DFT results

Within HSE06, VHf3N4 in P-6m2 (on the lattice of Hf3NbN4) is found to have an average DOS within approximately ±0.2 eV of the Fermi level of 0.349 states/eV per atom.

Cu5Si in P-62m (-2% uniaxial strain along [11-20]) was studied in mBEEF, where its average DOS within approximately ±0.2 eV of the Fermi level equals 0.286 states/eV per atom, its E_strain equals 0.385 meV/atom and its uniaxial stress (tension positive) equals -1.293 GPa.

HfTiBS in P-3m1 was studied in HISS, where its average DOS within approximately ±0.2 eV of the Fermi level equals 0.340 states/eV per atom.

Within r2SCAN, SnCoSi in P21/m is found to have an average DOS within approximately ±0.2 eV of the Fermi level of 0.330 states/eV per atom, a G_VRH of 42.46 GPa, a Hill-averaged Young's modulus of 113.6 GPa, a Poisson's ratio from the Hill-averaged bulk and shear moduli of 0.338, a longitudinal sound velocity vl (polycrystalline) of 4.871 km s⁻¹ and a transverse elastic wave velocity in the polycrystal of 2.412 km s⁻¹.

Within HSE06, TiRh4 in I4/m is found to have an average DOS within approximately ±0.2 eV of the Fermi level of 0.444 states/eV per atom.

La2CuGaSb in P4/mmm was studied in r2SCAN+rVV10, where its average DOS within approximately ±0.2 eV of the Fermi level equals 0.616 states/eV per atom.

Within PBEsol, TaNbRu in Fmmm is found to have an average DOS within approximately ±0.2 eV of the Fermi level of 1.013 states/eV per atom, a direction-averaged ωp of 3.718 eV and a direction-averaged ρλ of 11.54 10⁻¹⁶ Ω m².

Within rev-vdW-DF2, TiMo2Te6 in C2/m (on the lattice of Zr2TiTe6) is found to have an average DOS within approximately ±0.2 eV of the Fermi level of 0.605 states/eV per atom.

Within LDA, TaPd in P4/nmm is found to have an average DOS within approximately ±0.2 eV of the Fermi level of 0.555 states/eV per atom and a mean carrier speed at the Fermi energy of 4.527 10⁵ m/s.

RhAlW2 in Pmm2 was studied in r2SCAN, where its average DOS within approximately ±0.2 eV of the Fermi level equals 0.485 states/eV per atom, its mean carrier speed at the Fermi energy equals 4.344 10⁵ m/s, its direction-averaged ωp equals 4.679 eV and its direction-averaged ρλ equals 12.19 10⁻¹⁶ Ω m².

TeSe2 in Cmmm was studied in r2SCAN+D3(BJ), where its average DOS within approximately ±0.2 eV of the Fermi level equals 0.611 states/eV per atom, its mean carrier speed at the Fermi energy equals 4.170 10⁵ m/s and its total energy with respect to the C2 structure equals 98.88 meV/atom.

TaNb3Se2 in P4mm (-1.5% biaxial strain in the (001) plane) was studied in TPSS, where its average DOS within approximately ±0.2 eV of the Fermi level equals 0.702 states/eV per atom.